Calculated properties

formula	system	method	remark	result
α-cristobalite SiO2(101) at a hydroxyl coverage of 4.9 nm⁻² (one OH per silanol Si)	reaction O-H* + ZrBr4 → O-ZrBr3* + HBr (first ligand exchange), computational cell spanning 1.63 nm^2	transition-state theory on RPBE//r²SCAN+rVV10	r2SCAN+rVV10 missed its lab check on barriers	log10 of the reaction rate per free site (s⁻¹) from the gas phase at 1 Torr and 100 °C -12.7; log10 of the reaction rate per free site (s⁻¹) from the gas phase at 1 Torr and 200 °C -10.2; log10 of the reaction rate per free site (s⁻¹) from the gas phase at 1 Torr and 300 °C -8.5; log10 of the reaction rate per free site (s⁻¹) from the gas phase at 1 Torr and 400 °C -7.3
(2×1) Si(100) with one hydrogen atom chemisorbed on each atom of the surface dimers	etch step (*Si)2(*SiH)SiH + CF3(g) → (*Si)2(*SiH)Si• + CHF3(g) (CF3• taking H), lateral cell size: 1.18 nm²	transition-state theory on rev-vdW-DF2//r²SCAN+rVV10	r2SCAN+rVV10 missed its lab check on barriers; semilocal DFT tends to lower or remove radicals' barriers	log10 of the reaction rate per free site in s⁻¹ from the gas phase at 1 Torr and 250 °C 4.3; log10 of the reaction rate per free site in s⁻¹ from the gas phase at 1 Torr and 600 °C 3.9